Calculated properties

Task: estimate the HSE result for As on Ge's site next to interstitial H in rutile GeO2 (space group P42/mnm) (in its lowest form at each charge) (remark: the pair may not be bound; not checked against measurements).
Answer: relaxation volume for q = +2, EF at the VBM 3.3 Å^3, charge-state +2 relaxation volume, Fermi level pinned to the conduction band edge 20.2 Å^3, biaxial strain coefficient of the formation energy ((001) plane, tensile strain positive) in charge state +2, Fermi energy at the valence-band maximum -96 meV/%, strain sensitivity of the defect formation energy under [100] uniaxial tensile stress, signed minimum over orientations (q = +2, Fermi level at VBM) -64 meV/% and maximum strain derivative of the defect formation energy over orientations, uniaxial tension along [100], charge state +2, Fermi level at the VBM 11 meV/%

Q: What does r²SCAN give for an O atom (bonded to 1 In, 1 Ga and 1 Zn at 1.80 to 2.09 Å) in amorphous InGaZnO4 cooled from the melt at 3 K/ps (sample 2, generated by quenching, no defect introduced) (remark: such values missed their lab check; a learned potential made the glass)?
A: The NQCC C_Q for ¹⁷O is 4.40 MHz and the EFG asymmetry parameter η is 0.32.

Q: What does HSE06 on r²SCAN geometries give for an In atom (neighbours O at 2.06, 2.07, 2.13, 2.16 and 2.26 Å; nearest metal Ga at 2.92 Å; 2.65 Å from the defect) at interstitial H (charge +1; as a hydroxyl; nearest metals In at 2.5 Å, In at 2.7 Å, Ga at 2.7 Å, In at 2.8 Å and In at 2.9 Å) in amorphous In-Ga-Zn-O (In:Ga:Zn = 10:1:1) (remark: such values missed their lab check, which had only other elements; a learned potential made the glass; includes a lasting rearrangement of the glass)?
A: The nuclear quadrupole interaction constant C_Q(¹¹⁵In) is -301 MHz and the EFG asymmetry parameter η is 0.85.

Task: estimate the rev-vdW-DF2 result for adsorbed CHNH on silicon-terminated MoSi2(10-11) (hexagonal polymorph) (remark: this method missed its lab check).
Answer: formation energy taking CH4(g), NH3(g) and H2(g) as reference states 0.65 eV

Task: estimate the HSE result for the Va_Ga–O_N pair in GaN (charge 0, spin 1, about Cs symmetry, nucleus: O with 3 Ga at 1.90 to 1.91 Å, part of the defect, 3.61 Å from the atom with the most spin) (remark: the ground state is unsure).
Answer: Fermi contact hyperfine coupling a_iso of ¹⁷O 0.52 MHz, ¹⁷O anisotropic hfi parameter (A∥ − a)/2 -0.29 MHz, ¹⁷O CQ 5.75 MHz, EFG asymmetry parameter η 0.03, integrated spin magnetization in the atom's Voronoi volume 0.002 electrons and p-orbital spin population in the atom's PAW sphere 0.002 electrons

Task: estimate the r²SCAN+rVV10 result for the reaction 1/2 O2(g) → O(surface) on O-adsorbed Ru(10-10) (θ = 17.4 O/nm², initially adsorbate-free surface) (surface area of 0.92 nm² per cell) (remark: this method missed its lab check; a rebuilt layer, which a real surface needn't reach; r2SCAN+rVV10's magnetism here may be an artefact).
Answer: mean energy change of the reaction on going from zero to this coverage -2.15 eV and incremental reaction energy, averaged from 13.1 per nm² up to this coverage -1.29 eV

Task: estimate the r²SCAN+rVV10 result for a free-standing (010) film of 10 cation layers cut from β (C2/m) Ga2O3 (indexed on a 12.2 × 3.0 × 5.8 Å cell, with 2 H2O taken up on each face per 69 Å² cell) (remark: not checked against measurements).
Answer: cation-plane spacing d(1–2), numbered from the outermost plane, mean of top and bottom 1.565 angstrom, cation-plane spacing d(2–3), numbered from the outermost plane, mean of top and bottom 1.488 angstrom, cation-plane spacing d(3–4), numbered from the outermost plane, mean of top and bottom 1.549 angstrom, cation-plane spacing d(4–5), numbered from the outermost plane, mean of top and bottom 1.503 angstrom and cation-plane spacing d(5–6), numbered from the outermost plane, mean of top and bottom 1.536 angstrom

Q: What does PBEsol + Landauer transport give for Si substituting for Ni at the Σ3 (112)[1-10] symmetric tilt grain boundary in CsCl-type NiAl (1.24 solute atoms per nm²) (remark: the same calculation in r2SCAN missed its lab check on pure metals' clean boundaries; may not be converged)?
A: The solute contribution to the specific grain boundary resistance is 0.071 fΩ m², the AR is 0.352 fΩ m², the mean electron reflection probability is 27.0 % and the areal Landauer conductance is 0.7671 ×10¹⁵ S/m².